According to LDA (VWN), a (100)-oriented surface of VNi3 in Pmmn (thickness t = 8.1 Å) has a density of states within about 0.2 eV of the Fermi level of 0.913 states/eV per atom.

According to PBEsol+DMFT, HfZrMoZn in F-43m has a largest lasting moment of a d shell in the paramagnet of 0.090 μB, a largest instantaneous moment of a d shell of 1.665 μB and a mass enhancement of the quasiparticles of 1.036.

According to r2SCAN+D3(BJ), Hf_{Ta} in 2H-TaS2 (12.5% Hf-doped) (remark: doubtful: the cells may differ in a second way, such as a distortion that only some of them made, so their differences needn't come from the stated change) has a density of states within about 0.4 eV of the Fermi level of 0.514 states/eV per atom.

According to r2SCAN+D3(BJ), Ba2Ge2As3P in C2 (remark: doubtful: it includes the strain energy of another functional's geometry) has an energy of formation of -0.71 eV per atom.

According to DFT-PBEsol, ScBi2S4Cl in C2/m (remark: doubtful: it relaxed to a cell whose proportions differ from the given one's by over 8%) has a mean electron mass of 0.25 electron masses.

According to LDA+SOC, the (001) surface of Pt2Cu in I4/mmm (5.6 Å film) has a density of states within about 0.2 eV of the Fermi level of 1.692 states/eV per atom.

At the PBEsol+SOC level, a (110)-oriented surface of WCo3Al2 in P4/mmm (thickness t = 3.9 Å) shows a work function of 4.76 eV.

According to r2SCAN+D3(BJ)-ATM, V_{Hf}^{0} (site 2 of 3) in Hf5Zn in P4/mmm (24-atom supercell) has a density of states within about 0.4 eV of the Fermi level of 1.029 states/eV per atom.

According to r2SCAN+rVV10, a (100)-oriented surface of KNa2P in Pmmn (thickness t = 9.8 Å) has a surface energy of 0.55 J/m².

At the DFT-r2SCAN level, Zn substituting for Cu in Ti2Pt2NiCuAl2 in P-4m2 (1 in 4) shows a lattice constant a of 4.319 Å, a lattice constant c of 6.076 Å, a mean distance from the doped site to its 8 nearest neighbours of 2.685 Å and a change in volume per atom of 0.479 %.

According to PBEsol+DMFT, W_{Cr} in CaCrNiAs2 in I-4m2 (1-in-5 replacement) has a largest lasting moment of a d shell in the paramagnet of 2.519 μB and a largest instantaneous moment of a d shell of 3.089 μB.

According to r2SCAN+D3(BJ)-ATM, a neutral Ge vacancy (5-fold site) in Ca2AgZn4Ge3 in P-4m2 (30-atom cell, from the pure elements) has a defect formation energy of 1.58 eV.

According to DFT-HSE06, Ag_{Zn}^{0} (site 1 of 2) in Ag12Zn3Ga in P4/mmm (32-atom supercell, referenced to the pure elements) (remark: doubtful: it includes the strain energy of another functional's geometry) has a defect formation energy of 0.15 eV.

At the DFT-HSE06 level, a two-dimensional (2D) nanosheet of Mn2NiO8 shows an electron affinity of 6.43 eV.

At the DFT-r2SCAN level, a slab cut parallel to the (101) plane of Fe8N (t ≈ 8 Å, outermost Fe atoms replaced with Mn) shows a work function of 4.43 eV.

At the r2SCAN+D3(BJ)-ATM level, Cl_{Se} in Cd4AsSe2I in I-42m (1-in-8 replacement) shows a substitution energy of 0.45 eV.

According to DFT-HSE06, Ti3SiO8 in Pm has a computed widest gap near the Fermi level of 4.266 eV and a computed gap between filled and empty levels of 4.266 eV.

According to DFT-r2SCAN, Sc6FeCoAg4 in Amm2 has a density of 6.199 g/cm³, a mean distance to the nearest neighbour of 2.767 Å, a lattice constant a of 6.820 Å, a lattice constant b of 4.636 Å, a lattice constant c of 13.83 Å and a mean distance from Co to its 8 nearest neighbours of 2.761 Å.

According to HSEsol, PrTeCl in P4/nmm has a net moment of 0.67 μB per atom.

At the PBEsol+D3 level, a (001)-oriented surface of K4InBr5 in I4/m (thickness t = 6.5 Å) shows an ionization potential of 5.28 eV.

At the PBEsol+D3(BJ) level, CsBeCl3 in C2/m (remark: doubtful: it includes the strain energy of another functional's geometry) shows an energy of formation of -1.84 eV per atom.

According to DFT-PBEsol, Rh2PdZn3 in P4/mmm (remark: without LO-TO splitting) has a top optical phonon of 232 cm⁻¹.

According to DFT-HSE06, Ni3Cu in R-3m (remark: doubtful: it includes the strain energy of another functional's geometry) has an energy of formation of -0.06 eV per atom.

According to DFT-r2SCAN, a (100)-oriented surface of NaAlSi in P4/nmm (thickness t = 10.3 Å) (remark: doubtful) has a work function of 3.56 eV.